DFT results

Task: estimate the r²SCAN + SOC + Boltzmann transport with a constant mean free path result for Rh7B3 in P6_3mc (cell and coordinates from the r²SCAN meta-GGA) (remark: the same calculation in r2SCAN missed its lab check).
Answer: ordinary weak-field Hall coefficient at 295 K (negative if electron-like) (field along a) 0.189 ×10⁻¹⁰ m³/C, ordinary weak-field Hall coefficient at 295 K (negative if electron-like) (field along c) 2.71 ×10⁻¹⁰ m³/C and ordinary weak-field Hall coefficient at 295 K (negative if electron-like) (averaged over directions) 1.03 ×10⁻¹⁰ m³/C

Task: estimate the dielectric-dependent range-separated hybrid r²SCAN result for P-for-Se substitution in a freestanding 1T-phase ZrSe2 monolayer (remark: a charge is only barely stable).
Answer: most stable charge with Fermi level in mid gap -1 e, highest stable charge 2 e and lowest stable charge -1 e

Q: What does r²SCAN+rVV10 give for Mo(CO)6 adsorbed on a full inhibitor layer of butanoic acid (bound by nPrCOOH → C4H7O* + O* + ½ H2; 3.9 per nm²), less one molecule per cell, on clean Mo(110) (supercell area of 1.54 nm²) (remark: not checked against measurements; it binds more strongly between the inhibitors)?
A: The molecular adsorption energy (negative if bound) is -0.93 eV.

Task: estimate the PW6B95-D3(BJ)//ωB97X-D3(BJ) result for the silylation channel of the gas-phase Rh(CH2CHCH2)(CO)2 + Si2H6 reaction leading to Rh(SiH3)(CO)2 + SiH3CH2CHCH2 (remark: not checked against measurements).
Answer: transition-state enthalpy at 298 K (relative to the separated reactants, singlet path, step 1 of 2) 25.6 kJ/mol

Q: What does r²SCAN+rVV10 give for a free-standing (001) slab of polar orthorhombic (Pca21) HfO2 with 7 cation layers (polar axis along c, clean surfaces, labeled by the as-cut polarization) (remark: not checked against measurements; the film left that phase as it relaxed, and what it became depends on the search)?
A: The mean cation Bader charge in cation layer 7 (counted from the polarization's positive face) is 2.58 e.

Q: What does r2SCAN give for one hydrogen atom at an oxygen vacancy site in amorphous InGaZnO4 with a low density of 5.53 g/cm³ (-1 charge state, H–In bond length 1.69 Å, shortest H···O distance 2.50 Å) (remark: a learned potential made the glass; this method's wavenumbers just missed their lab check)?
A: The highest harmonic wavenumber of H is 1876 cm-1 and the Bader charge of H is -0.26 e.

Q: What does HSE06 at r²SCAN's lattice give for the H–vacancy complex (H_i–Va_Si) in diamond cubic silicon (+1 charge state, C_3v configuration)?
A: The bond length H-Si (at the defect, 64-site cell, one k-point) is 1.489 Å.

Q: What does HSE06-D3(BJ)//r²SCAN+rVV10 with a ωB97M-V cluster correction give for the etch step (*O)3Si(CH3) + HF(g) → (*O)2SiF(CH3) + *OH (HF breaking the Si-O back bond) on amorphous SiO2 functionalized with Si-CH3 at 4.1 groups per nm² (Si center with bond distances of 1.61, 1.64 and 1.66 Å to O and 1.84 Å to C before reaction, 1.66 Å bond cleaved, 1.45 nm² simulation cell) (remark: not checked against measurements; may include the release of crowding strain; one patch of a glass that a learned potential made; one site of one small amorphous model)?
A: The reaction energy (from the separated reactants to the product) is -1.58 eV.

Task: estimate the r²SCAN+rVV10 result for a free-standing (111) film of 10 cation layers cut from polar orthorhombic (Pca21) ZrO2 (polar axis c, with 1 × (OH⁻ added on the positive face and H⁺ added on the negative face) per 46 Å² cell) (remark: not checked against measurements).
Answer: change from the bulk in the spacing between cation layers 1 and 2 (counted from the polarization's positive face) 0.3 %, change from the bulk in the spacing between cation layers 2 and 3 (counted from the polarization's positive face) -0.3 %, change from the bulk in the spacing between cation layers 3 and 4 (counted from the polarization's positive face) -0.1 %, change from the bulk in the spacing between cation layers 4 and 5 (counted from the polarization's positive face) -0.1 %, change from the bulk in the spacing between cation layers 5 and 6 (counted from the polarization's positive face) -0.1 % and change from the bulk in the spacing between cation layers 6 and 7 (counted from the polarization's positive face) -0.1 %

Q: What does HSE06 on r²SCAN geometries give for an In atom (bonded to 6 O at 2.12 to 2.40 Å) in a-In–Ga–Zn–O with cation ratio In:Ga:Zn = 10:1:1 (melt-quench model no. 4, without defects) (remark: such values missed their lab check, which had only other elements; a learned potential made the glass)?
A: The quadrupole coupling C_Q of ¹¹⁵In is -198 MHz.

Task: estimate the ωB97M-V/SMD//B3LYP-D4 with no outer waters and a literature proton hydration energy result for the ionization equilibrium [Au(OH)2(H2O)2]⁺ ⇌ H⁺ + [Au(OH)3(H2O)] in aqueous media (remark: this method missed its lab check; the method's mean absolute error on like measurements is 4.1 log units).
Answer: pKa at 25 °C -3.5 and standard Gibbs energy of reaction at 25 °C -19.9 kJ/mol

Q: What does PBEsol give for Sn6/Ti(0001) (most stable 3D or vertical isomer) (remark: the program warned about an electronic state; the slab's magnetism may be an artefact)?
A: The shortest Sn-Sn distance within the cluster is 2.91 Å, the shortest distance to a surface Ti atom is 2.59 Å, the net Hirshfeld spin moment on the cluster is 0.0 μB and the adhesion energy against the free cluster frozen in this shape (positive if bound) is 15.08 eV.

Task: estimate the r²SCAN+rVV10 result for ZrO2:Mg (6.25 cat%) in the monoclinic P21/c phase with compensating V_O on 3.12% of sites (ε_xx = ε_yy = +2% referred to the polar phase's (001) plane, this phase's own lowest-energy orientation, one SQS realization, Zr30Mg2O62).
Answer: mean Born effective charge of Mg 2.25 e, mean Born effective charge of Zr 5.22 e and mean Born effective charge of O -2.60 e

Task: estimate the HSE06 result for a vacant N site (Va_N) in wurtzite aluminum nitride in P6_3mc (charge +2, spin 1/2, about C3v symmetry, nucleus: Al with 4 N at 1.86 to 1.93 Å, 5.1 Å from the atom with the most spin, mean of 3 alike) (remark: the isotropic part lacks core polarization).
Answer: isotropic ²⁷Al hyperfine coupling a 2.85 MHz and axial ²⁷Al hyperfine coupling b (A∥ = a + 2b) 0.42 MHz

Task: estimate the r²SCAN+rVV10 result for the tetragonal (P42/nmc) phase of HfO2 doped with Gd on 6.25% of cation sites, with 1.56% of the O sites vacant for charge compensation (ε_xx = ε_yy = -3% referred to the polar phase's (111) plane, this phase's own lowest-energy orientation, one SQS realization, Hf30Gd2O63) (remark: this method missed its lab check; the tetragonal cell is distorted, and is tetragonal only on average).
Answer: mean static permittivity (at fixed strain) 23.4, static permittivity normal to the film (at fixed strain, with its fourfold axis at about 55° to the film's normal) 24.5, lowest principal static permittivity (at fixed strain) 16.3, middle principal static permittivity (at fixed strain) 25.4 and highest principal static permittivity (at fixed strain) 28.5

Task: estimate the B3LYP-D4/C-PCM result for the first transition state in the aqueous cleavage of the Si-O bond of Si(OH)2F-OSi(OH)3 (a cluster model of SiO2) by HF with HCl (3 further explicit waters, etchant at 1 mol/L, its parts already together, associative path; at this point: Si-F forms and H transfer).
Answer: Si-O distance (bond to the leaving group) 1.622 Å, magnitude of the imaginary frequency 209 cm-1, Si-F distance (forming bond) 2.231 Å and angle between the forming bond and the bond to the leaving group 84 degrees

Q: What does rev-vdW-DF2//r²SCAN+rVV10 give for the reaction N-H* + HfCl4 → N-HfCl3* + HCl on amorphous Si3N4 with 4.3 NH2 and 4.3 NH per nm² (1.16 nm² cell) (remark: r2SCAN+rVV10 missed its lab check on barriers; its edge-sharing tetrahedra may be unusually reactive; one patch of a glass that a learned potential made; the slab has a lower form)?
A: The activation barrier (from the adsorbed state) is 0.77 eV and the transition-state energy (relative to the separated reactants) is -1.07 eV.

Task: estimate the r²SCAN + Boltzmann transport with a constant mean free path result for hexagonal YPdAl in P-62m (cell and coordinates from the r²SCAN meta-GGA) (remark: this method missed its lab check; may not be converged; the bands' parts of the mean Hall coefficient nearly cancel, so unequal scattering could change even its sign; so anisotropic that a polycrystal's value can lie far from the mean).
Answer: apparent carrier density from the size of the mean Hall coefficient at 295 K 12.2 ×10²² cm⁻³ and Hall mobility at 295 K per nm of mean free path 0.391 cm²/(V s)

Q: What does LDA on r²SCAN+rVV10 geometries give for a wurtzite ZnO (0001) slab model (space group P63mc, 10 cation layers, no substrate) (pristine surface) (remark: not checked against measurements; the relaxation didn't fully converge; unsure, as the film's gap is nearly or fully closed in r2SCAN+rVV10)?
A: The vacuum level at the polarization's positive face minus that at its negative face is -3.70 eV.

Q: What does harmonic transition-state theory on optB88-vdW//rev-vdW-DF2 give for breakdown of Ir(C2H4)F5 already adsorbed on iridium (111) into IrF5* and C2H4* (remark: the same calculation in rev-vdW-DF2 missed its lab check on barriers; only an estimate, as no saddle converged)?
A: The log10 of the forward rate constant in s⁻¹ (200 °C) is -4.6, the log10 of the forward rate constant in s⁻¹ (300 °C) is -1.1, the log10 of the forward rate constant in s⁻¹ (400 °C) is 1.4 and the log10 of the backward rate constant in s⁻¹ (300 °C, per site at unit coverages) is -2.9.

Task: estimate the RPBE on rescaled r²SCAN geometries result for the Ag_Cu-O_i pair in copper (Cu) in Fm-3m (separated by 4.03 Å, 1 host atom adjacent to both, 6 Cu around O, 108-site supercell) (remark: not checked against measurements).
Answer: binding energy (positive if they attract) 0.007 eV

Q: What does ωB97X-D3(BJ) give for gaseous NbO(OH)2⁻ (singlet, anion of: dihydroxooxoniobium)?
A: The shortest Nb-O distance (center to ligand) is 1.726 Å, the longest Nb-O distance (center to ligand) is 1.968 Å, the smallest O-Nb-O angle is 117 degrees and the largest O-Nb-O angle is 126 degrees.

Q: What does RPBE//rev-vdW-DF2 give for the reaction Si2Cl6* → SiCl2SiCl3* + Cl* on Si-terminated hexagonal MoSi2(10-11)?
A: The energy of the transition state relative to the gas-phase reactant is 1.50 eV.

Task: estimate the rev-vdW-DF2 result for Ti(N(CH3)2)2 adsorbed on Si-terminated C49-TiSi2(021) (axes a < c < b).
Answer: shortest bond from adsorbate Ti to surface Si 2.58 Å, shortest bond from adsorbate Ti to surface Ti 2.90 Å, shortest bond from adsorbate N to surface Si 1.86 Å, longest Ti-N bond length within the adsorbate 2.17 Å and longest C-N bond length within the adsorbate 1.48 Å